First-principles data

crystal, system, functional, remark, result
the reaction SiHF* → SiF* + H* on Si-terminated C49-TiSi2(021) (axes a < c < b), -, r2SCAN+rVV10//rev-vdW-DF2, the same calculation in rev-vdW-DF2 missed its lab check, activation energy (Ea) relative to the adsorbed reactant state 0.34 eV
the reaction Mo(CH2CHCH2)Cp(CO)2* → Mo(CH2CHCH)Cp(CO)2* + H* on Mo(110), -, rev-vdW-DF2, this method missed its lab check; it probably has a faster way to split, activation energy (Ea) relative to the adsorbed reactant state 0.79 eV; apparent activation energy relative to the gas-phase reactant -4.38 eV
the reaction Al(N(CH3)2)3Cl* → Al(N(CH3)2)2Cl* + N(CH3)2* on Al/Ni-terminated NiAl(110), -, RPBE//rev-vdW-DF2, -, activation energy (Ea) relative to the adsorbed reactant state 0.20 eV
reaction cyclo[C(C(C)(CH2))CH(O)CC(C)CHCH]* → CH2C(C)CCHCHC(C)CCHO* on Ru(0001), -, r2SCAN+rVV10//rev-vdW-DF2, the same calculation in rev-vdW-DF2 missed its lab check, activation energy (Ea) relative to the adsorbed reactant state 0.47 eV
*CHCHCHCO → *CCHCHCO + *H over Rh(111), -, optB88-vdW//rev-vdW-DF2, the same calculation in rev-vdW-DF2 missed its lab check, activation energy (Ea) relative to the adsorbed reactant state 0.34 eV
elementary step CH3CH* + * → CH3C* + H* on Mo3Si(110) with Si termination, -, RPBE//rev-vdW-DF2, -, activation energy (Ea) relative to the adsorbed reactant state 0.48 eV
the reaction CCC* → C2* + C* on Ni/Si-terminated NiSi(111), -, r2SCAN+rVV10//rev-vdW-DF2, the same calculation in rev-vdW-DF2 missed its lab check; a much lower path may exist, activation energy (Ea) relative to the adsorbed reactant state 2.23 eV
reaction Si2H6* → 2 SiH3* on Si-terminated CoSi2(111) precovered with 1.8 PF3 per nm², 1.12 nm² cell, rev-vdW-DF2, this method missed its lab check on clean surfaces' barriers, "activation energy (Ea) relative to the adsorbed reactant state 0.81 eV; reverse reaction barrier with respect to separately adsorbed products 2.15 eV; apparent activation energy relative to the gas-phase reactant 0.38 eV; ETS(covered) − ETS(clean), both relative to the gas phase -0.02 eV"
reaction RuCl* → Ru* + Cl* on Ru/Si-terminated CsCl-type RuSi(110), -, r2SCAN+rVV10//rev-vdW-DF2, the same calculation in rev-vdW-DF2 missed its lab check, activation energy (Ea) relative to the adsorbed reactant state 0.73 eV
*BHCl → *BH + *Cl over Ir(111), -, rev-vdW-DF2, this method missed its lab check, activation energy (Ea) relative to the adsorbed reactant state 0.10 eV
"loss of a C atom from CHC* to the Al-terminated RuAl(100) surface, leaving CH* + C*", -, optB88-vdW//rev-vdW-DF2, the same calculation in rev-vdW-DF2 missed its lab check, activation energy (Ea) relative to the adsorbed reactant state 1.74 eV
reaction Sc(N(CH3)2)2* → Sc(N(CH3)2)* + N(CH3)2* on Al/Sc-terminated Al3Sc(111), -, RPBE//rev-vdW-DF2, -, activation energy (Ea) relative to the adsorbed reactant state 0.95 eV